DFT results

formula & system & theory & remark & result \\
\hline
slab model of the orthorhombic Pca21 HfO₂ (011) surface (free-standing, 8 cation layers) & bulk P along [001], NH₃ surface density of 3 per 37 Å² on each of the two faces & r2SCAN+rVV10 & not checked against measurements & polar displacement at the film centre normalised to bulk, projected on the bulk polarisation direction 67 %; magnitude of the cation off-centring relative to the anions, parallel to the surface, at the centre of the film 0.205 Å; u_cation − u_anion at the slab center, projected on the normal pointing to the positive face 0.069 Å \\
a free-standing (110) film of 10 cation layers cut from polar orthorhombic (Pca21) ZrO2 & polar axis c, bare & r2SCAN+rVV10 & not checked against measurements & polar displacement at the film centre normalised to bulk, projected on the bulk polarisation direction 99 %; magnitude of the cation off-centring relative to the anions, parallel to the surface, at the centre of the film 0.287 Å; magnitude of the cation off-centring relative to the anions, perpendicular to the surface, at the centre of the film 0.000 Å \\
slab model of the orthorhombic Pca21 Hf₀.₅Zr₀.₅O₂ (100) surface (free-standing, 4 cation layers) & polar axis along c, alternating Hf and Zr planes, clean surfaces & r2SCAN+rVV10 & not checked against measurements; it may have no barrier to the lower form; only metastable & polar displacement at the film centre normalised to bulk, projected on the bulk polarisation direction 37 %; magnitude of the cation off-centring relative to the anions, parallel to the surface, at the centre of the film 0.129 Å; u_cation − u_anion at the slab center, projected on the normal pointing to the positive face 0.005 Å \\